Computed values

- Ga5AlN6 [C222]: DFT (r2SCAN) volume per atom 11 Å³ per atom
- Bi$_{2}$SbS [R$\bar{3}$m, rhombohedral]: DFT (r2SCAN) lowest ω$_{opt}$(Γ) (< 0 if imaginary) -36.73 cm^-1
- Hf$_{3}$Ge$_{3}$N$_{8}$ [R$\bar{3}$m, rhombohedral]: DFT (r2SCAN) volume per atom 12 Å³ per atom
- Sc$_{2}$As$_{2}$STe$_{5}$ [R3m, rhombohedral]: BEEF-vdW directionally averaged hole effective mass (harmonic mean) 0.318 m₀
- SrCaY2Au4Zn4 [C2/m, #12]: DFT (r2SCAN) lowest ω$_{opt}$(Γ) (< 0 if imaginary) 45.03 cm^-1
- NiPtAu$_{2}$ [P2/m, monoclinic]: RPA@PBEsol (remark: doubtful: it includes the strain energy of another functional's geometry) formation energy referenced to the R$\bar{3}$m phases of PtAu and NiAu -7.947 meV/atom
- NbTaB$_{2}$ [Pmc2$_{1}$, orthorhombic]: DFT (PBEsol) DOS near E$_{F}$ (about ±0.2 eV) 0.207 states/eV per atom, modulus of rigidity (Hill average) 217.9 GPa, Hill Young's modulus E$_{H}$ 522.9 GPa, polycrystalline Poisson's ratio ν (Hill average) 0.200, polycrystalline longitudinal elastic wave velocity v$_{l}$ 7.275 km/s, polycrystalline transverse sound velocity 4.456 km/s
- BaAg$_{2}$Se$_{2}$ [I4/mmm, tetragonal], in the unit cell of BaAg$_{2}$S$_{2}$: hybrid DFT (HSE06) computed energy gap 1.8 eV
- La$_{4}$Ti$_{3}$O$_{12}$ [R$\bar{3}$, rhombohedral], +2.4% biaxial (11$\bar{2}$0) strain at constant perpendicular cell length: PET-OMat-S (machine-learned potential) E$_{strained}$ − E$_{unstrained}$ 13.83 meV/atom, average in-plane stress (tensile positive) 6.788 GPa
- MgHfIrAl [F$\bar{4}$3m, cubic]: DFT (PBEsol) effective mass of electrons 1.19 m₀
- Cd$_{3}$HgS$_{2}$Te$_{2}$ [R3m, rhombohedral]: DFT (r2SCAN) (remark: without LO-TO splitting) highest-frequency Γ mode without LO–TO splitting 274 cm^-1
- KAgPtF$_{6}$ [P312, trigonal], in the unit cell of RbAgPtF$_{6}$: DFT (PBEsol) static dielectric constant ε$_{0}$ 6